According to r2SCAN with HSE06 band edges, Zr on Ta's site in Ta3N5 [Cmcm] (site 4c at 0 0.2 0.25, in equilibrium with the phases into which the crystal would decompose) has a formation energy with Fermi level at valence band top (charge +3) of -0.79 eV, a formation energy with Fermi level at valence band top (charge +2) of 0.17 eV, a formation energy with Fermi level at valence band top (charge +1) of 1.44 eV and a formation energy with Fermi level at valence band top (charge -1) of 1.87 eV.
According to DFT-r2SCAN, a random solid solution of Ta₀.₂₃₃Ni₀.₇₆₇B [Cmcm] (remark: The cell didn't keep the structure that is given, since its atoms moved up to 1.1 Å from their sites, so its values are those of a distorted form) has a mixing energy of 117.2 meV/atom, an interaction parameter of 1.310 eV per shared site, a density of 9.15 g/cm³ and a volume above Vegard's law of 3.3 %.
At the r2SCAN+rVV10 level, a self-trapped hole in DyAl3Cl12 [P3112] shows a trapping energy of 1.08 eV, a level above valence band of 2.55 eV and a distortion energy of 1.47 eV.
At the r2SCAN+rVV10 level, the (10-11) surface of rhombohedral NdCsTe₂ [R-3m] (terminated by a half layer of Cs over Te, from the bulk band edges) (remark: 4f levels left out) shows an ionization potential of 4.20 eV.
At the DFT-HSE06 level, O vacancy in M'-YTaO4 [P2/c] (site 4g at 0.27 0.44 0.99) (remark: further charges may be stable) shows a transition level above valence band (+2/0) of 3.75 eV, a transition level below conduction band (+2/0) of 1.92 eV, a transition level above valence band (0/-1) of 5.02 eV, a transition level below conduction band (0/-1) of 0.66 eV, a transition level above valence band (-1/-2) of 5.31 eV and a transition level below conduction band (-1/-2) of 0.37 eV.
At the DFT-HSE06 level, a substitutional F impurity at the O site in beta-niobium(V) oxynitride shows a transition level above valence band (+1/0) of 2.74 eV and a transition level below conduction band (+1/0) of 0.02 eV.
According to DFT-r2SCAN, the Te-vacancy pair (Te_As–v_In) in CuAu-I ordered GaInAs₂ (ordered alloy phase) (remark: v_In can rearrange into a lower defect) has a binding energy (positive if they attract) (Te_As(+1) + v_In(-1) → Te_As–v_In(0)) of 0.83 eV and a binding energy (positive if they attract) (Te_As(+1) + v_In(-2) → Te_As–v_In(-1)) of 1.08 eV.
According to DFT-r2SCAN, the (110) surface of cubic Ga₁₂PtTb₄ [Im-3m] (terminated by 2 Ga over Tb₂Ga₂) has a work function of 4.00 eV.
At the DFT-r2SCAN level, the (010) surface of NaHSO4·H2O [Cc] (ending in HO over H) shows a filled surface states above valence top of 0.38 eV and a tensile surface stress averaged over directions of 0.4 N/m.
According to DFT-HSE06, the (10-12) surface of NiIrF6 [P-31c] (ending in 2 F over 2 F, from the bulk band edges) has an electron affinity of 7.33 eV.
At the DFT-r2SCAN level, the (110) surface of CaO2 [Pna21] (ending in O over O and CaO, from the bulk band edges) shows an electron affinity of 0.96 eV.
According to DFT-r2SCAN, the (001) surface of clinopyroxene magnesium metagermanate [C2/c] (terminated by O over 2 O) has an outer atoms move out from slab middle (O) of -0.20 Å.
According to DFT-r2SCAN, the (111) surface of Lu2Ti2O7 [C2/m] (ending in O over O and Lu) has a surface energy of 1.10 J/m².
According to r2SCAN with HSE06 band edges, a substitutional N impurity at the S site in tetragonal chalcocite (dicopper sulfide) (at the chemical potential limit most favorable to the defect) has a formation energy with Fermi level at valence band top (charge 0) of 3.90 eV and a formation energy with Fermi level at valence band top (charge -1) of 3.99 eV.
At the r2SCAN with HSE06 band edges level, an O vacancy defect in orthorhombic CaGe₂O₅ (Wyckoff 4f, x = 0, y = 0.5, z = 0.29) (remark: further charges may be stable) shows an emission width at 300 K (hole capture at charge 0) of 0.75 eV.
At the r2SCAN+rVV10 with HSE06 band edges level, B on Si's site in Sr2GaSiP [P21/m] shows a unpaired electrons (charge 0) of 1 and a unpaired electrons (charge -1) of 0.00.
At the DFT-r2SCAN level, the (100) surface of tetragonal Ti₂CN [P4/mmm] (terminated by a half layer of TiC over TiN) shows a work function of 3.71 eV.
At the r2SCAN+U level, a neutral Mo vacancy defect in orthorhombic MoYO₃ [Pnma] (Mo-rich chemical potentials) shows a change of net moment of 0.0 μB.
According to DFT-r2SCAN, a neutral Ni vacancy defect in δ-Al₃Ni₂ (Ni-rich chemical potentials) has a unrelaxed formation energy of 2.27 eV and a change of net moment of 0.0 μB.
At the DFT-r2SCAN level, the (100) surface of orthorhombic NiSc₃C₄ [Immm] (terminated by NiSc3C4 over NiSc3C4) shows an outer atoms move out from slab middle (Ni) of -0.17 Å, an outer atoms move out from slab middle (Sc) of -0.03 Å and an outer atoms move out from slab middle (C) of -0.20 Å.
At the r2SCAN with HSE06 band edges level, a H interstitial in rhombohedral ScBi₃O₆ [R-3] (at the chemical potential limit most favorable to the defect) shows a formation energy with Fermi level in mid gap of 0.57 eV.
According to DFT-r2SCAN, the (100) surface of orthorhombic IrRuO₄ [Cmmm] (terminated by O over RuIrO₂) has a surface energy of 1.57 J/m².
At the DFT-r2SCAN level, orthorhombic bismuth indate [Pnma] shows a nearest neighbours (In–O) of 2.18 Å and a nearest neighbours (Bi–O) of 2.19 Å.
At the DFT-r2SCAN level, the (110) surface of monoclinic Ti₃Ca₂O₈ [C2/m] (terminated by O over O and CaTi) shows an outer atoms move out from slab middle (O) of -0.13 Å.